formula, space group, system, method, formation enthalpy [eV]
hexagonal BaIn(BO3)F2, P6_3/m, "neutral V_B, under boron-rich conditions", r²SCAN, 9.78
cubic GaMo4Se8, -, "neutral V_Mo, under molybdenum-rich conditions", r²SCAN, 2.09
monoclinic ordered TiGe0.25Si0.75, P2_1/m, "neutral V_Si, Wyckoff 2e, x = 0.85, y = 0.25, z = 0.27, silicon-rich growth conditions", r²SCAN, 2.36
ε-In2S3, -, "neutral V_S, under sulfur-rich conditions", r²SCAN, 2.35
tetragonal EuSnP, P4/nmm, "neutral V_Sn, under tin-rich conditions", r²SCAN+rVV10, 1.47
Sc2ZrN2, Immm, "neutral Sc vacancy, Sc-rich", r²SCAN, 3.59
rhombohedral Sb2Se3, R-3m, "neutral V_Se, Se-rich chemical potential, lattice site 6c, frac. coords. [0, 0, 0.22]", r²SCAN+rVV10, 1.59
SrSe3, P-421m, "neutral Se vacancy, site 4e at 0.2 0.7 0.49, Se-rich", r²SCAN+rVV10, 0.91